Simulation summary

1. Si(100)-(2×1) with the dangling bond of every dimer atom saturated by one Cl, surface Si atom (bonded to Cl and 2 Si, and to O of the adsorbate; 1.9 Å below the adsorbate-free surface's top heavy atom; one of 2 alike) beside reacted N2O (split into N2 (with no bond to the surface) and O (on Si)), at a coverage of 0.85/nm²: r2SCAN ΔSCF on r2SCAN+rVV10 geometries (remark: other products may be lower) core-level Si 2p3/2 binding energy (from the vacuum level of the adsorbate-free surface, calibrated to one measured line) 106.63 eV, core-level Si 2p3/2 binding-energy shift (relative to the substrate's own line) 1.71 eV, initial-state part of the Si 2p3/2 shift (relative to the substrate's own line) 1.08 eV, final-state (screening) part of the Si 2p3/2 shift (relative to the substrate's own line) 0.63 eV
2. amorphous SiO2 with 4.1 OH groups/nm², Si atom (in ClH2OSi; bonded to H, O and Cl, and to O of the surface) of the adsorbed product of the step O-SiHCl2* + H2O → O-SiHCl(OH)* + HCl (earlier: SiHCl3 binds at O-H and loses Cl as HCl), at a coverage of 0.69/nm²: r2SCAN ΔSCF on r2SCAN+rVV10 geometries (remark: its lab check passed, but had no case like this; one small patch, and a learned potential made the glass; the surface is metastable, as it has a lower form; the product may have lower forms) core-level Si 2p3/2 binding energy (from the vacuum level of the adsorbate-free surface, calibrated to one measured line) 108.55 eV, core-level Si 2p3/2 binding-energy shift (relative to the substrate's own line) -0.31 eV, initial-state part of the Si 2p3/2 shift (relative to the substrate's own line) -0.48 eV, final-state (screening) part of the Si 2p3/2 shift (relative to the substrate's own line) 0.17 eV
3. clean NiSi(010) (Pnma setting, b the shortest axis), surface Si atom (bonded to H, 4 Ni and Si; 0.1 Å above the adsorbate-free surface's top heavy atom) beside reacted HI (split into I (on Si) and H (on Si)), at a coverage of 0.89/nm²: r2SCAN ΔSCF on r2SCAN+rVV10 geometries (remark: its lab check passed, but had no case like this; the thin slab distorts; the surface is metastable, as it has a lower form; other products may be lower) core-level Si 2p3/2 binding energy (from the Fermi level, calibrated to one measured line) 99.13 eV, core-level Si 2p3/2 binding-energy shift (relative to the substrate's own line) -0.43 eV, initial-state part of the Si 2p3/2 shift (relative to the substrate's own line) -0.54 eV, final-state (screening) part of the Si 2p3/2 shift (relative to the substrate's own line) 0.11 eV